DFT results

Within HSE06+TS (on r2SCAN+D4's structures), alpha-GaGeTe (scheme: MBD-FI, parts: layers) is found to have an exfoliation energy in HSE06+TS of 19.5 meV/Å².